Computed values

compound  system  theory  remark  ¹⁷O NMR quadrupolar coupling parameter C_Q [MHz]  EFG asymmetry parameter η
amorphous phase of InGaZnO4 (270 K/ps quench)  O atom (bonded to 1 Ga and 3 Zn; 3.47 Å from the defect) at interstitial H (charge -1; as a hydroxyl; nearest metals Zn at 2.4 Å, Ga at 2.4 Å, Ga at 2.5 Å, In at 2.7 Å and Zn at 2.7 Å)  r²SCAN  such values missed their lab check; a learned potential made the glass; the structure isn't a minimum in HSE06; it may ionize in a larger cell; metals trap two of the electrons, and in HSE06 such forms are almost never as stable as charge +1  2.08  0.56